First-principles data

PBEsol ΔSCF on r2SCAN+rVV10 geometries run on bare (111)-oriented platinum surface, surface Pt atom (bonded to 9 Pt, and to Cl of the adsorbate; level with the adsorbate-free surface's top heavy atom; one of 6 alike) beside the adsorbed product of the step TiCl3* → TiCl2* + Cl* (earlier: TiCl4 dissociates at its bond to Cl), coverage 0.94 per nm² (remark: its lab check passed, but had no case like this; the program warned about the relaxation's electronic state; the product may have lower forms) finished: BE(Pt 4f7/2) relative to the Fermi edge with single-line experimental calibration = 70.94 eV, Pt 4f7/2 core-level shift with respect to the substrate line = -0.12 eV